DFT results

Sc diffusion along the (11-22)[1-100] symmetric tilt grain boundary in hcp Ru by RPBE (remark: the same calculation in r2SCAN missed its lab check) -> diffusion barrier of the Sc_RuV_Ru pair along [1-100] 2.51 eV, diffusion barrier of the Sc_RuV_Ru pair along [11-2-3] 1.98 eV